InGaZnO4 with an amorphous structure, O atom (neighbours Ga at 1.87 Å (which has 3 O), In at 2.10 Å (5 O), Zn at 2.10 Å (5 O), Ga at 2.11 Å (5 O); 3.08 Å from the defect) at an O vacancy (charge +1; the missing O was bonded to 2 Ga and 1 Zn; nearest metals Ga at 1.7 Å, Zn at 1.9 Å, In at 2.8 Å, Ga at 2.8 Å and In at 3.4 Å) | HSE06 on r2SCAN geometries (remark: a learned potential made the glass; this form is never the stable one in HSE06) | s contribution to the local spin moment in the PAW sphere 0.005 electrons | p contribution to the atom's net spin in its projector augmented-wave (PAW) sphere 0.056 electrons